First-principles data

According to r²SCAN, an interstitial F atom in paratellurite (tellurium(IV) oxide) has a shortest F–Te separation, defect charge +1 of 1.86 Å and a shortest F–Te separation, defect charge -1 of 2.25 Å.